Simulation summary

compound; symmetry; case; method; distance between V and its nearest neighbor N in the +1 charge state [Å]; Δr(V) from the lattice site, q = +1 [Å]; distance between V and its nearest neighbor N in the 0 charge state [Å]; Δr(V) from the lattice site, q = 0 [Å]; distance between V and its nearest neighbor N in the -1 charge state [Å]; Δr(V) from the lattice site, q = -1 [Å]
silicon carbodiimide nitride; Aea2; vanadium-on-Si substitution; HSE06 hybrid DFT; 1.76; 0.02; 1.83; 0.12; 1.90; 0.22